Calculated properties

Within optB88-vdW//rev-vdW-DF2, CH₃C(CH₂)(O)C(CH)CH₂(ads) → CH₃C(CH)(O)C(CH)CH₂(ads) + H(ads) on the Ru(101̄1) surface (remark: the same calculation in rev-vdW-DF2 missed its lab check) is found to have a forward activation barrier from the adsorbed reactant of 0.69 eV.
Within r2SCAN+rVV10//rev-vdW-DF2, the reaction C6H6* → CHCHCHCHCHCH* on Mo(110) (remark: the same calculation in rev-vdW-DF2 missed its lab check) is found to have a forward activation barrier from the adsorbed reactant of 1.07 eV and an apparent activation energy relative to the gas-phase reactant of -1.73 eV.
cleavage of HCN* into CH* and N* on Ir(111) with 5.8 CH per nm² preadsorbed (supercell area of 1.03 nm²) was studied in rev-vdW-DF2 (remark: this method missed its lab check on clean surfaces' barriers), where its forward activation barrier from the adsorbed reactant equals 1.30 eV, its reverse activation energy relative to the separately adsorbed products equals 1.78 eV, its apparent activation energy relative to the gas-phase reactant equals 0.35 eV and its difference in gas-referenced transition-state energy between the covered and clean surfaces (covered − clean) equals 0.91 eV.